At the PBEsol+D3(BJ) level, Mg2Hg2SSe3 (P3m1) (remark: doubtful: it includes the strain energy of another functional's geometry) shows a formation energy per atom of -0.67 eV/atom.

According to LDA (VWN), PbMn2 (P63/mmc) has a N(E) within ~0.4 eV of E_F of 0.988 states/eV per atom, a spin polarisation near the Fermi level of -32.79 % and a largest atomic spin magnetic moment of 3.005 μB.

At the GGA-PBEsol level, Pt2Cs4S2TeSe (Cm) shows an orientationally averaged effective hole mass (harmonic average) of 0.976 m_e, a shear modulus (VRH average) of 12.08 GPa, a Young's modulus (Voigt–Reuss–Hill average) of 31.99 GPa, a largest normal-mode wavenumber at the simulation cell's Brillouin-zone center of 310.4 cm^-1, a formation energy referenced to the Imm2 phases of Cs2PtSSe and Cs2PtSTe of 4.317 meV atom⁻¹ and a polycrystalline Poisson's ratio ν (Hill average) of 0.324.

According to PET-OMat-S (machine-learned potential), Mn2GaSi (P4/mmm) (on the lattice of Mn2AlSi) (remark: without LO-TO splitting) has a highest-frequency Γ mode without LO–TO splitting of 327 cm^-1.